Calculated properties

compound & case & method & remark & E(TS) − E(adsorbed reactants) [eV] & barrier height relative to the separated reactants [eV] & reverse activation barrier with respect to the adsorbed final state [eV] \\
\hline
α-quartz SiO₂(101̄0) surface with 7.6 vicinal Si-OH groups per nm² & etch step (*O)Si(OH)3 + H2O(g) → *OH + Si(OH)4(g) (H2O breaking the last Si-O back bond, with a neighbouring group of the surface as the proton's relay; once the site has reacted with 2 H2O), 1.31 nm² cell & HSE06-D3(BJ)//r²SCAN+rVV10 & r2SCAN+rVV10 missed its lab check on barriers & 2.03 & 1.26 & 1.51 \\